With r²SCAN+SOC, we obtain for Hf$_{2}$PdCu [P4/mmm] an electronic DOS in a window of about ±0.2 eV centered on the Fermi energy of 0.836 states/eV per atom and a Fermi velocity averaged over the Fermi surface of 3.348 10⁵ m/s.
Calculations on Ag$_{5}$Al$_{2}$ [I4/mmm] with hybrid DFT (HSE06) yield an electronic DOS in a window of about ±0.2 eV centered on the Fermi energy of 0.228 states/eV per atom.
With DFT (r2SCAN), we obtain for the (110) surface of LiMgPdSn [F-43m] (9.1 Å film) an electronic DOS in a window of about ±0.2 eV centered on the Fermi energy of 0.317 states/eV per atom.
Calculations on a (100) slab of YRuSi [P4/nmm] (18.7-Å-thick slab) with hybrid DFT (HSE06) yield an electronic DOS in a window of about ±0.2 eV centered on the Fermi energy of 0.555 states/eV per atom.